Within LDA, monoclinic Hf3 Si4 Zr1 (Pc) (remark: doubtful: it includes the strain energy of another functional's geometry) is found to have an energy relative to the Cmc21 order with 40% unlike pairs of -0.126 meV/atom.